We ran r²SCAN on TiNb2AuN (P4/mmm) and found that its resistivity × MFP, worst axis is 22.2 ×10⁻¹⁶ Ω m².
We ran r²SCAN on orthorhombic Ca6Ag2Au (Immm, No. 71) and found that its resistivity × MFP, worst axis is 24.8 ×10⁻¹⁶ Ω m².
When monoclinic Mg6PdZn5 (P2/m, No. 10) is calculated with r²SCAN, the resistivity × MFP, worst axis is 14.4 ×10⁻¹⁶ Ω m².
We ran r²SCAN on orthorhombic Ti2VSbN (Cmcm, No. 63) and found that its resistivity × MFP, worst axis is 43.1 ×10⁻¹⁶ Ω m².
When trigonal NbMo3Fe8 (P3m1, No. 156) is calculated with r²SCAN, the resistivity × MFP, worst axis is 18.4 ×10⁻¹⁶ Ω m² and the spin polarization of the current is -8 %.
When Co3Sb5As (P2/m) is calculated with r²SCAN, the resistivity × MFP, worst axis is 84.6 ×10⁻¹⁶ Ω m².
We ran r²SCAN on LaMg4In15 (P4/mmm) and found that its resistivity × MFP, worst axis is 18.1 ×10⁻¹⁶ Ω m².
We ran r²SCAN on ZrMnAs2 (P4/nmm) and found that its resistivity × MFP, worst axis is 48.4 ×10⁻¹⁶ Ω m² and its spin polarization of the current is 18 %.
We ran r²SCAN on orthorhombic ScNiSi2 (Immm, No. 71) and found that its resistivity × MFP, worst axis is 26.4 ×10⁻¹⁶ Ω m².
When TiRuRhSb (I-4m2) is calculated with r²SCAN, the resistivity × MFP, worst axis is 90.3 ×10⁻¹⁶ Ω m².
When tetragonal Y4MgAu5 (P4/mmm, No. 123) is calculated with r²SCAN, the resistivity × MFP, worst axis is 19.3 ×10⁻¹⁶ Ω m².
When rhombohedral BaCo12B6 (R-3m, No. 166) is calculated with r²SCAN, the resistivity × MFP, worst axis is 30.1 ×10⁻¹⁶ Ω m² and the spin polarization of the current is 78 %.